{"formula": "free-standing rhombohedral (R3) HfO2(111) slab with 5 cation layers", "case": "indexed on a 5.1 × 5.1 × 5.1 Å cell, with 1 × (OH⁻ added on the positive face and H⁺ added on the negative face) per 44 Å² cell, faces named by its polarization as cut", "xc": "r²SCAN on r²SCAN+rVV10 geometries", "remark": "not checked against measurements; the film left that phase as it relaxed, and what it became depends on the search", "slab energy in excess of the bulk crystal and free H2O at 0 K, divided by the total area of both surfaces [J/m²]": 0.591, "formation energy relative to monoclinic P21/c bulk and gas-phase H2O at 0 K [meV per cation]": 366.2}
{"formula": "OH adsorbed on α-cristobalite SiO2(101) with 2.4 OSiMe3 and 2.4 OH per nm²", "case": "not dissociated, surface concentration 0.61E14 cm-2", "xc": "r²SCAN+rVV10", "remark": "one of several forms of this termination; at best metastable, as a reacted form is lower in r2SCAN+rVV10", "E_def,surf [eV]": 0.09, "adsorbate contribution to the deformation energy [eV]": 0.00, "E_int between the deformed adsorbate and surface [eV]": -0.77, "nonlocal dispersion contribution to the adsorption energy [eV]": -0.13, "zero-point energy change upon adsorption (ΔZPE) [eV]": 0.09, "ω_max of the adsorbate (harmonic) [cm^-1]": 3498}
{"formula": "a-InGaZnO4", "case": "O atom (bonded to 2 In, 1 Ga and 1 Zn; 3.86 Å from the defect) at interstitial H (charge +1; as a hydroxyl; nearest metals Ga at 2.3 Å, In at 2.6 Å, Ga at 2.6 Å, Zn at 2.7 Å and Ga at 2.9 Å)", "xc": "r²SCAN", "remark": "not checked against measurements; a learned potential made the glass; without the cell's charged background, about 0.2 eV higher per unit of positive charge; with the core hole its sign may differ", "initial-state chemical shift of the O 1s binding energy from its mean in the defect-free film [eV]": 0.05, "initial-state O 1s core-level shift (CLS) from the same atom's binding energy in the pristine structure [eV]": 0.14}